First-principles data

transition-state theory on rev-vdW-DF2//r2SCAN+rVV10 predicts that the reaction Ru(chd)(CO)3 → C9H7O3Ru* + H* (by C-H scission; Ru(chd)(CO)3 = tricarbonyl(1,3-cyclohexadiene)ruthenium) at a full inhibitor layer of butanethiol (bound by BuSH → C4H9S* + ½ H2; 5.7 per nm²), less one molecule per cell, on bare Ru(0001) (1.57 nm² cell, gas at 10 Pa) (remark: not checked against measurements; a product has no bond to the surface, and might desorb; an unconfirmed saddle; with estimated vibrations) has a log10 of the reverse rate constant in s⁻¹ (250 °C) of 8.8.

transition-state theory on HSE06-D3(BJ)//r2SCAN+rVV10 gives the reaction N-H* + PCl3 → N-PCl2* + HCl on NH2/NH-terminated amorphous Si3N4 (4.3 NH2/nm², 4.3 NH/nm²) (10 Pa gas pressure, 1.16 nm² cell) (remark: r2SCAN+rVV10 missed its lab check on sticking probabilities; its edge-sharing tetrahedra may be unusually reactive; one patch of a glass that a learned potential made; the adsorbed by-product has given its proton to another atom; the slab has a lower form) a log10 of the reverse rate constant in s⁻¹ (250 °C) of -3.0.